Simulation summary

CHGNet 0.3.0 (machine-learned potential) gives orthorhombic BaMgSO in Cmcm a Debye temperature from elastic constants of 256.4 K.
WC gives monoclinic Al2ScPd2 in C2/m an atomic volume of 16.6 Å3/atom.
BLYP+D3(BJ) predicts that Ca4SiGeO8 in F222 has a formation energy from the elements of -3.14 eV atom⁻¹.
DFT-HSE06 gives AgCuF6 in P312 (+2.4% shear strain between [11-20] and [1-100]) a largest single-site spin moment (m_max) of 1.250 μB, an energy relative to the unstrained structure of 0.673 meV atom⁻¹ and a shear stress τ of 0.786 GPa.
Experiment gives Ga0.5In0.5P (alloy, F-43m) a band gap of 1.85 eV (direct). rev-vdW-DF2 predicts that rhombohedral InGaP2 in R3m has a calculated energy band gap of 0.65 eV.
DFT-PBEsol gives tetragonal Mn2RuAl3 in P4/mmm a crystallographic density D_x of 6.306 g/cm^3, a nearest-neighbor distance averaged over all atoms of 2.536 angstrom, a lattice parameter a of 2.931 angstrom, a lattice parameter c of 8.948 angstrom and a ⟨d_NN⟩ (Ru site, 8-fold coordination) of 2.532 angstrom.
DFT-HSE06 predicts that Ir4Sb4TeSe3 in R3 has a calculated minimum vertical band gap of 1.936 eV.
DFT-r2SCAN gives monoclinic Ca2Ga4Se7S in Pm a highest Γ-point phonon frequency of the simulation cell of 350.3 cm⁻¹ and an enthalpy of mixing ΔH_mix from the Cccm end members CaGa2S4 and CaGa2Se4 of 2.361 meV atom⁻¹.